{"compound": "Hf(NH)F4* → Hf(HF)NF3* on Hf/N-terminated HfN(100)", "method": "harmonic transition-state theory on optB88-vdW//rev-vdW-DF2", "remark": "the same calculation in rev-vdW-DF2 missed its lab check on barriers; no saddle, and the path may rise further", "log10 of the rate constant of the forward reaction in s⁻¹ at 200 °C": -23.0, "log10 of the rate constant of the forward reaction in s⁻¹ at 300 °C": -16.4, "log10 of the rate constant of the forward reaction in s⁻¹ at 400 °C": -11.8, "log₁₀ of the backward rate constant k_b (s⁻¹) at 300 °C": 7.7}
{"compound": "Int2 of In-P bond oxidation by H2O2(aq) in In(OH)2(H2O)-PH2, a cluster model of InP", "system": "4 further explicit waters, etchant at 1 mol/L, multistep oxidation; at this point: with the bond whole and no new group other than water on the metal after the oxidant has split", "method": "B3LYP-D4/C-PCM", "distance between the central In and the leaving P [Å]": 2.709}
{"compound": "corundum (alumina)", "system": "vacancy-Y pair (V(O)–Y(Al)), spin magnetic moments of 1 and 0 μB in charge states +3 and +2, respectively", "method": "DFT-HSE06", "remark": "such barriers missed their lab check, and real ones can be far lower", "classical activation energy for hole capture at charge +2, from the CC diagram [eV]": 0.24}
{"compound": "HZO (HfZrO4)", "space_group": "#7", "system": "S-for-O substitution, 2Hf+1Zr-coordinated O site (mean 2.11 Å), net spin polarization 0 μB in the +2 charge state and 1 μB in the +1 charge state, +1 state taken in its metastable configuration", "method": "DFT-HSE06", "remark": "one charge is never the lowest (negative U)", "offset ΔQ of the potential energy curve minima for charge states +2 and +1 [amu^½ Å]": 6.03, "largest atomic displacement between the +2 and +1 charge states [Å]": 0.72}